Calculated properties

We ran r²SCAN+SOC on PdAg₃ [Pm3̄m, no. 221] and found that its enthalpy of formation is -0.07 eV/atom.

When Ba₂AgAs [R3m, no. 160] is calculated with PET-OMat-S (machine-learned potential), the elastic stiffness coefficient c44 is 9.57 GPa, the Poisson's ratio (Voigt–Reuss–Hill average) is 0.282, the aggregate compressional wave velocity VP is 2.663 km/s, the polycrystalline shear wave velocity is 1.467 km/s and the Debye temperature from elastic constants is 140.8 K.

When Sc₃SiTe₂ [Immm, no. 71] is calculated with PET-OMAD-S (machine-learned potential), the lowest zone-center optical phonon frequency (negative if imaginary) is 75.15 1/cm.

We ran MS0 on SnGeSSe [R3m] and found that its reciprocal of the direction-averaged inverse hole effective mass is 0.291 m_e.

We ran LDA on W₃Si₂Ge₄ [C2, no. 5] (remark: doubtful: it includes the strain energy of another functional's geometry) and found that its ΔE_mix vs. P6222 WSi₂ and P6222 WGe₂ is 23.06 meV/atom.

When Nb2S [P4/nmm] is calculated with HSE06+D3(BJ), the volume per atom is 15.8 Å³/atom.

We ran HSE06 on SrHfNbVO₈ [Cm, no. 8] and found that its highest Gamma-point phonon wavenumber of the calculated cell is 988.1 1/cm and its ΔE_mix vs. C2/m SrHfV₂O₈ and C2/m SrHfNb₂O₈ is 5.745 meV/atom.

When Hf2InN [P63/mmc] (+3% biaxial strain in the (11-20) plane) is calculated with r2SCAN, the lowest zone-center optical phonon frequency (negative if imaginary) is 45.83 1/cm.

When Sr4SSe3 [R-3m] is calculated with PBEsol, the total (electronic + ionic) dielectric constant is 11.5.

When bixbyite In₂O₃ (-1.5% biaxial strain in the (111) plane) is calculated with PBEsol, the strain energy per atom is 4.558 meV/atom and the average in-plane stress (σxx + σyy)/2 (tensile > 0) is -3.742 GPa.

When YTeBr [Pmmn, no. 59] (-1% biaxial strain in the (001) plane) is calculated with evGW0@PBEsol, the calculated E_gap is 2.38 eV.

We ran LDA on K₂Pb₂S₃ [C2/m, no. 12] and found that its volume per atom is 29.0 Å³/atom.